formula, space group, system, functional, remark, result
LaPd5, "P6/mmm, No. 191", -, RPBE, -, density of states within about 0.2 eV of the Fermi level 0.877 states/eV per atom
Ta3CN2, "Amm2, No. 38", -, PBE, -, density of states within about 0.4 eV of the Fermi level 0.408 states/eV per atom; energy relative to the Imm2 order with 50% unlike pairs 13.32 meV/atom
ScBiAl2O6, "R3, No. 146", +2% biaxial strain in the (0001) plane, r2SCAN, -, volume 10.7 Å³/atom
ZrSi4C5, "I-4, No. 82", -, AM05, -, calculated smallest direct gap 1.942 eV
B4N3P, P-6m2, -, MACE-MPA-0+D3(BJ) (machine-learned potential), -, volume 10.0 Å³/atom
TiZr2Al, "R-3m, No. 166", -, revPBE, -, net moment 0.00 μB/atom
Ga3NO3, P63/m, -2.4% biaxial strain in the (10-10) plane, PET-MAD-S 1.6 (machine-learned potential), -, volume 12.7 Å³/atom
Cd3BeS3Se, "R3m, No. 160", +1.5% shear strain between [1-100] and [11-20], optB88-vdW, -, calculated smallest direct gap 1.404 eV
AgSbTi2O6, R3, -, MACE-MPA-0 (machine-learned potential), -, lowest optical phonon at the zone centre (negative if imaginary) 81.21 cm⁻¹
Ba3PtCrO6, "C2/c, No. 15", -, PBE+U, -, lattice constant a 9.810 Å; lattice constant b 10.27 Å; lattice constant c 7.078 Å; β of the conventional cell 93.10 °
IrNi3Ge2Si2, "Pm, No. 6", +3% biaxial strain in the (100) plane, PET-OMat-S (machine-learned potential), -, volume 14.0 Å³/atom
PtIrAgCu, "P3m1, No. 156", -, MACE-MPA-0 (machine-learned potential), -, volume 15.0 Å³/atom
Sc3InN4, "Cmmm, No. 65", +1.2% biaxial strain in the (001) plane, GLLB-SC, -, hole mass (harmonic mean over directions) 0.509 m_e
VWO5, "I4mm, No. 107", at 3 GPa, PBE, -, volume 16.5 Å³/atom
CoNiB, "Fmmm, No. 69", -, r2SCAN, -, net moment 0.43 μB/atom
CoTiF6, "Fm-3m, No. 225", on the lattice of CoZrF6, r2SCAN+rVV10, "doubtful: the run may have ended in a false, metastable or unconverged electronic or spin state", density of states within about 0.2 eV of the Fermi level 0.946 states/eV per atom